Calculations on C14H14N4O4 in P-1, No. 2 with r2SCAN+rVV10 (remark: doubtful: it includes the strain energy of another functional's geometry) yield a ΔHf of -0.25 eV per atom.

With PBEsol, we obtain for CaY2O4 in Fd-3m a ΔHf of -3.43 eV per atom.

Calculations on Ga2Ge2Te7 in C2/m, No. 12 with r2SCAN yield an average volume per atom of 38.1 A^3/atom.

Calculations on PtNiBa2O6 in P3m1, No. 156 with PBEsol+DMFT yield a long-time d-shell moment in the paramagnet (maximum over sites) of 0.000 μ_B and a max. d-shell μ_inst of 1.190 μ_B.

With r2SCAN, we obtain for Ni3Hf3Ge2Si in P-62m, No. 189 (using the Hf3Ti3Ge2Si cell parameters) an average DOS within approximately ±0.2 eV of the Fermi level of 0.360 states/eV per atom.

With PBEsol, we obtain for ordered LaTa0.5Nb0.5O4 in P2, No. 3 an effective mass of electrons of 2.31 m_e.

Calculations on Mn2Ag2NiO6 in R3, No. 146 (at 4 GPa) with PBEsol yield an average volume per atom of 10.8 A^3/atom.

Calculations on BaGe2 in P6/mmm with RPA@r2SCAN yield a ΔHf of -0.46 eV per atom.

Calculations on HgSnPb2Te4 in Cmmm, No. 65 with PET-MAD-S 1.6 (machine-learned potential) yield a K0 of 39 GPa.

With PET-OMAD-S (machine-learned potential), we obtain for LaSO in Cmce (-2.4% biaxial strain in the (010) plane) an energy relative to the unstrained structure of 8.066 meV/atom and an average in-plane normal stress (+ tensile, − compressive) of -2.490 GPa.

Calculations on NbMoPt6 in P4/mmm with r2SCAN+SOC yield a magnetization M of 0.37 Bohr magnetons per atom.

With SevenNet-l3i5 (machine-learned potential), we obtain for KInI3 in R-3 an elastic tensor component C44 of 5.39 GPa, a ν_VRH of 0.314, a polycrystalline longitudinal elastic wave velocity vl of 1.880 km s⁻¹, a vt (polycrystal) of 0.979 km s⁻¹ and an elastic Debye temperature θD of 89.81 K.

With r2SCAN, we obtain for NiCo2Ge2 in P4/mbm a D_calc of 8.959 g/cm3, a mean distance to the closest neighbouring atom of 2.366 Å, a cell length a of 6.661 Å, a lattice parameter c of 2.689 Å and an average Ni-site bond length (14 nearest neighbors) of 2.760 Å.

With PET-OMat-S (machine-learned potential), we obtain for HfV3Pb2C2 in P3m1 a ΔHf of -0.29 eV per atom.

With HSE06, we obtain for Ni3CoFe4 in P4/mmm, No. 123 a magnetization M of 2.04 Bohr magnetons per atom.

Calculations on Ga2AgPd in P4/mmm, No. 123 with PBEsol (remark: without LO-TO splitting) yield a highest Γ-point phonon frequency of 181 cm^-1.